| formula | space group | functional | remark | mixing energy relative to InGaSb2 and AlGaSb2 in the Pmn21 structure [meV/atom] |
|---|---|---|---|---|
| AlInGa2Sb4 | Pm | PBEsol+D3(BJ) | doubtful: it includes the strain energy of another functional's geometry | 3.110 |